[r2SCAN] rhombohedral Ba₃O (space group R3̄, No. 148): spectral width of the hyperbolic region = 0.00 eV, C*ab = 11, CIELAB L* = 61, a* (CIE 1976 L*a*b*) = 0.00, yellowness (b*) = 11, smallest principal value of ħω_p = 1.51 eV